Q: What does ωB97M-V/SMD//B3LYP-D4 give for the second transition state in the aqueous cleavage of the Y-O bond of Y(OH)2(H2O)-OSi(OH)3 (a cluster model of Y silicate) by HF (3 further explicit waters, etchant at 1 mol/L, a path on which the metal first binds the new group; at this point: Y-O breaks)?
A: The Wiberg index of the scissile Y–O bond to the leaving group is 0.08, the partial charge on the central Y from IAO population analysis is 1.49 e and the IAO atomic charge on the departing O atom is -1.05 e.

Task: estimate the optB86b-vdW on r²SCAN geometries result for diffusion of interstitial osmium in hexagonal niobium diboride (space group No. 191) (remark: not checked against measurements).
Answer: in-plane migration barrier, (001) plane 3.71 eV, upper-bound activation energy for migration in three dimensions 4.06 eV, highest saddle-point energy along the Os diffusion path relative to bulk Os 11.13 eV, ΔE (true interstitial − most stable form, on a host atom's site) 3.22 eV and migration barrier for purely interstitial diffusion, without occupying a host lattice site 0.50 eV

Task: estimate the DD-PBE0 on HSE06 geometries result for the indium–vacancy pair (In_Ge–Va_Ge) in germanium (at the measured lattice, charge -2, spin 1/2, about C2h symmetry, nucleus: Ge with 4 Ge at 2.45 to 2.48 Å, 4.16 Å from the atom with the most spin, mean of 4 alike) (remark: probably depends on the cell's size; sensitive to the k-mesh).
Answer: spin-up minus spin-down electron count in the atom's Voronoi cell 0.010 electrons

Task: estimate the LAK on r²SCAN geometries result for an O atom (bonded to 2 In and 1 Ga; to 3 In and 1 Ga without the defect; 1.57 Å from the defect) at an O vacancy holding two H (charge +2; as one H on metal and a hydroxyl; the missing O was bonded to 2 In and 2 Ga; nearest metals Ga at 1.8 Å, Ga at 1.9 Å, In at 2.7 Å, In at 3.2 Å and Ga at 3.5 Å) in a-InGaO (In:Ga = 2:1) (remark: such values missed their lab check; a learned potential made the glass; includes a lasting rearrangement of the glass).
Answer: ¹⁷O quadrupole coupling constant (C_Q) 3.03 MHz

Task: estimate the r²SCAN molecular dynamics result for the recoil ejection of N from the surface of clean Cu(110) surface after addition of 16.7 N/nm² (PKA: N with 4 N–Cu bonds to the surface, depth from topmost atom: 0.05 Å, direction: outward normal, cell: 0.72 nm², temperature: 0 K) (remark: not checked against measurements).
Answer: estimated outward kinetic energy Ek retained by the nitrogen atom after ejection by a recoil of 6.146 eV 0.04 eV and estimated outward kinetic energy Ek retained by the nitrogen atom after ejection by a recoil of 8.181 eV 2.34 eV

Q: What does r²SCAN ΔSCF give for a Pt atom (bonded to 9 Pt at 2.69 to 2.84 Å; 2.7 Å from the defect's centre; in the electrode's outer plane) at F on O's site (2.4 Å into the monoclinic HfO2(010) from the electrode's outer plane) in a stack of m-HfO2(010) between Pt(111) electrodes (remark: atoms' shifts narrowly missed their lab check; one small model of the interface)?
A: The change in the same atom's Pt 4f binding energy on introducing the defect is -0.47 eV.

Q: What does LAK on r²SCAN geometries give for an O atom (bonded to 3 In and 1 Zn; 3.89 Å from the defect) at an O vacancy holding one H (charge +1; as H on metal; the missing O was bonded to 4 In; nearest metals In at 1.9 Å, In at 2.1 Å, In at 2.4 Å, In at 2.6 Å and In at 3.3 Å) in a-InZnO (In:Zn = 2:1) (remark: such values missed their lab check; a learned potential made the glass)?
A: The ¹⁷O quadrupole coupling constant (C_Q) is 3.15 MHz.

Q: What does ωB97M-V//ωB97X-D3(BJ) give for the gas-phase ligand exchange ScBr3 + SiH2Cl2 → ScHBr2 + SiHBrCl2 (remark: not checked against measurements)?
A: The ΔHr(T = 298 K) is 126.9 kJ mol⁻¹, the ΔG_rxn (100 °C, 1 bar) is 119.0 kJ mol⁻¹, the ΔG_rxn (200 °C, 1 bar) is 116.1 kJ mol⁻¹, the ΔG_rxn (300 °C, 1 bar) is 113.0 kJ mol⁻¹ and the ΔG_rxn (400 °C, 1 bar) is 109.7 kJ mol⁻¹.

Task: estimate the DD-PBE0 on HSE06 geometries result for an indium-on-phosphorus antisite defect (In_P) in indium(III) phosphide (charge -1, spin 1/2, about Cs symmetry, nucleus: In with 4 In at 2.63 to 2.79 Å, part of the defect and with the most spin) (remark: the isotropic part lacks core polarization).
Answer: isotropic part of the ¹¹⁵In hyperfine interaction -115 MHz and axial hyperfine parameter b for indium-115 (with A∥ = a + 2b) 133 MHz

Q: What does r²SCAN give for hexagonal niobium disilicide (space group No. 180) (C40, [0001](11-20) shear, all other σij = 0)?
A: The ε⊥ (normal to the slip plane) at shear strain γ = 1.4% is 0.0 %, the ε⊥ (normal to the slip plane) at shear strain γ = 3.5% is 0.0 %, the ε⊥ (normal to the slip plane) at shear strain γ = 7% is 0.2 %, the ε⊥ (normal to the slip plane) at shear strain γ = 10.5% is 0.4 %, the ε⊥ (normal to the slip plane) at shear strain γ = 14% is 0.8 % and the ε⊥ (normal to the slip plane) at shear strain γ = 17.5% is 1.2 %.

Task: estimate the detailed balance with unit sticking on r²SCAN+rVV10//rev-vdW-DF2 result for CO2 adsorbed on the Al/Cu-terminated (001) surface of η2-CuAl, indexed with b < c < a (remark: the same calculation in rev-vdW-DF2 missed its lab check on binding energies).
Answer: log10 of the desorption rate constant in s⁻¹ at 200 °C -0.6, log10 of the desorption rate constant in s⁻¹ at 300 °C 2.4 and log10 of the desorption rate constant in s⁻¹ at 400 °C 4.5

Q: What does r²SCAN+rVV10 give for the etch step (*Si)(*SiH)SiF2 + F2(g) → (*Si)SiF3 + *SiHF (F2 breaking the Si-Si chain bond; once the site has reacted with 1 HF) on H-terminated Si(110) (one H per surface Si atom) (simulation cell of 1.25 nm²) (remark: its k-points omit Γ, so the gap may be too wide; the molecule's second half may instead land elsewhere or escape)?
A: The calculated post-reaction thin-slab bandgap (products adsorbed, surface states included) is 2.07 eV.

Q: What does optB86b-vdW give for an antiparallel bilayer of boron phosphide sliding from Ab Ba to Ab Cb stacking (stacking listed bottom to top, anions in uppercase) (remark: not checked against measurements; this method probably binds layers somewhat too strongly)?
A: The interlayer binding energy (in Ab Cb stacking) is 22.90 meV/Å².

Task: estimate the transition-state theory with Eckart tunneling on PW6B95-D3(BJ)//ωB97X-D3(BJ) result for the gas-phase ligand exchange TiH(CH3)Cl2 + SiH4 → TiH2(CH3)Cl + SiH3Cl (remark: not checked against measurements).
Answer: base-10 logarithm of the limiting high-pressure rate constant k∞ in cm³ molecule⁻¹ s⁻¹ at 100 °C -27.8, base-10 logarithm of the limiting high-pressure rate constant k∞ in cm³ molecule⁻¹ s⁻¹ at 200 °C -24.7, base-10 logarithm of the limiting high-pressure rate constant k∞ in cm³ molecule⁻¹ s⁻¹ at 300 °C -22.7 and base-10 logarithm of the limiting high-pressure rate constant k∞ in cm³ molecule⁻¹ s⁻¹ at 400 °C -21.3

Task: estimate the r²SCAN-D4/SMD//B3LYP-D4 result for the oxidation reaction of SiH3-GeH3 (cluster representation of SiGe) at its Si–Ge bond with the aqueous H2O2/F⁻ system (3 extra waters included explicitly, relative to the preassociated etchant at 1 M, multistep oxidation path) (remark: this method missed its lab check; the change with temperature is unreliable; ωB97M-V's barriers for Ge and SiGe are far above those from measured etch rates).
Answer: base-10 logarithm of the per-bond Eyring rate in s⁻¹ at 80 °C and a pre-associated etchant concentration of 1 mol L⁻¹ 1.9

Q: What does HSE06 on r²SCAN geometries give for an H atom (neighbours Zn at 1.58 Å (which has 2 O), Ga at 1.85 Å (4 O); nearest O at 2.48 and 2.56 Å) at an O vacancy with one H 2.4 Å away (charge 0; as H on metal; the missing O was bonded to 1 Ga and 3 Zn; the metals nearest to the vacant site are Ga at 1.7 Å, Zn at 2.1 Å, Zn at 2.1 Å, Zn at 2.5 Å and Ga at 3.2 Å) in amorphous Ga-Zn oxide (Ga:Zn = 1:5) (remark: not checked against measurements; a learned potential made the glass; this form is never the stable one in HSE06)?
A: The A_iso(¹H) is 39.1 MHz, the ¹H hyperfine coupling tensor principal component (smallest in magnitude) is 36.8 MHz, the A_mid(¹H) (hyperfine principal value of intermediate magnitude) is 38.3 MHz and the A_max(¹H) (hyperfine principal value of largest magnitude) is 42.3 MHz.